DFT results

Compound; Theory; Remark; log₁₀(k_−1/s⁻¹), reverse step, per site with θ = 1 for each reacting adsorbate, T = 300 °C
the reaction CHC(O)CC(O)O* + O* → CC(O)CC(O)O* + OH* on Ir(100); harmonic transition-state theory on optB88-vdW//rev-vdW-DF2; the same calculation in rev-vdW-DF2 missed its lab check on barriers; 9.4